DFT results

An Al<sub>Pd</sub> center in CdI2-type PdTe<sub>2</sub> (1 out of 9) was studied in HSE06, where its substitution energy equals 0.31 eV.
Within SevenNet-l3i5 (machine-learned potential), an As<sub>O</sub> center in reidite (ZrSiO<sub>4</sub>) (I4<sub>1</sub>/a) (1 out of 16) is found to have a substitution energy of 8.50 eV.